Computed values

1. Rb2Sb2SSe3 [P1], substitutional I on the Se site (I_Se) (site 1 of 3), 1 out of 12: DFT-LDA net spin magnetization integrated over the cell 1 Bohr magnetons, largest local magnetic moment (spin contribution) 0.696 Bohr magnetons
2. SrWO4 (strontium tungsten oxide) [C2/c], substitutional Bi on the W site (Bi_W), 1 out of 4: vdW-DF-cx net spin magnetization integrated over the cell 1 Bohr magnetons, largest local magnetic moment (spin contribution) 0.237 Bohr magnetons
3. scheelite-type ScVO4, Na substituting for Sc, 1 in 4: r2SCAN meta-GGA net spin magnetization integrated over the cell 2 Bohr magnetons, largest local magnetic moment (spin contribution) 0.503 Bohr magnetons
4. CaCoC2O6 [R-3], neutral C vacancy (V_C), 40-atom simulation cell: DFT (PBEsol) (remark: doubtful: the moment doesn't fit the electron count, so bands are partly filled on this k-mesh) net spin magnetization integrated over the cell 14.29 Bohr magnetons, largest local magnetic moment (spin contribution) 2.642 Bohr magnetons
5. MgLa2SnO6 (magnesium lanthanum tin oxide) [R-3], substitutional Zr on the La site (Zr_La), 1 out of 6: r2SCAN meta-GGA net spin magnetization integrated over the cell 1 Bohr magnetons, largest local magnetic moment (spin contribution) 0.319 Bohr magnetons
6. Zr3SiO8 [I-42m], neutral Zr vacancy (V_Zr) (4-fold site), 24-atom simulation cell: DFT (PBEsol) net spin magnetization integrated over the cell 4 Bohr magnetons, largest local magnetic moment (spin contribution) 0.604 Bohr magnetons
7. CrAs2 (chromium arsenide) [Pnn2], neutral interstitial O (O_i), 36-atom simulation cell: r2SCAN meta-GGA (remark: doubtful) net spin magnetization integrated over the cell 0.143 Bohr magnetons, largest local magnetic moment (spin contribution) 2.699 Bohr magnetons
8. CoTeBr [Cm], neutral Co vacancy (V_Co), 36-atom simulation cell: r2SCAN+rVV10 net spin magnetization integrated over the cell 1 Bohr magnetons, largest local magnetic moment (spin contribution) 0.399 Bohr magnetons
9. HfZrPtS6 (hafnium zirconium platinum sulfide) [P3m1], substitutional N on the S site (N_S) (site 5 of 6), 1 out of 24: r2SCAN+rVV10 net spin magnetization integrated over the cell 1 Bohr magnetons, largest local magnetic moment (spin contribution) 0.749 Bohr magnetons
10. Ba2UZnO6 [Fm-3m], neutral U vacancy, 40-atom cell: r2SCAN meta-GGA (remark: doubtful: the moment doesn't fit the electron count, so bands are partly filled on this k-mesh) net spin magnetization integrated over the cell 0.657 Bohr magnetons, largest local magnetic moment (spin contribution) 0.054 Bohr magnetons
11. stannite Cu2CdSiTe4 [I-42m], Ta substituting for Cd, 20% Ta: TASK net spin magnetization integrated over the cell 1 Bohr magnetons, largest local magnetic moment (spin contribution) 0.850 Bohr magnetons
12. WAlO4 (tungsten aluminum oxide) [C2/m], substitutional P on the O site (P_O) (site 1 of 3), 12.5% P doping: r2SCAN meta-GGA net spin magnetization integrated over the cell 1 Bohr magnetons, largest local magnetic moment (spin contribution) 0.192 Bohr magnetons
13. NaAgF4 [Fmmm], Mg substituting for Na, 1 in 4: DFT (PBEsol) (remark: doubtful: it relaxed to a cell whose proportions differ from the given one's by over 8%) net spin magnetization integrated over the cell 0.778 Bohr magnetons, largest local magnetic moment (spin contribution) 0.166 Bohr magnetons
14. Ba2SrCaTe4 (barium strontium calcium telluride) [P2/m], substitutional As on the Te site (As_Te) (next to 3 Ba, 2 Ca and 1 Sr), 4.17% As doping: vdW-DF2 net spin magnetization integrated over the cell 0.997 Bohr magnetons, largest local magnetic moment (spin contribution) 0.587 Bohr magnetons
15. Mg6NiO8 [Fm-3m], neutral Mg interstitial, 30-atom cell: r2SCAN meta-GGA net spin magnetization integrated over the cell 2 Bohr magnetons, largest local magnetic moment (spin contribution) 0.909 Bohr magnetons
16. CoTl2GeO6 [R3], substitutional In on the Ge site (In_Ge), 1 out of 4: HSE06 hybrid DFT net spin magnetization integrated over the cell 13 Bohr magnetons, largest local magnetic moment (spin contribution) 2.887 Bohr magnetons